DFT results

We ran r2SCAN+rVV10 on Mg4TeSe2S (P-4m2) and found that its number of 3p electrons per sulfur atom in filled states is 5.4 and its occupied S 3p band center relative to the valence band maximum is -2.54 eV.
When BaPdTlPb (Cmc2_1) is calculated with r2SCAN, the shortest Pd–Pb distance is 2.88 Å, the shortest Pd–Tl distance is 2.91 Å and the shortest Ba–Pd distance is 3.35 Å.
We ran r2SCAN on strontium tin oxide (C2/c) and found that its hole effective mass at 2° from [101] is 4.7 m0, its mh* along b is 9.2 m0 and its hole eff. mass (22° from c) is 21 m0.
We ran r2SCAN+rVV10 on KAs (P212121) and found that its elastic stiffness C44 is 6.9 GPa, its elastic stiffness C55 is 15.3 GPa and its elastic stiffness C66 is 5.1 GPa.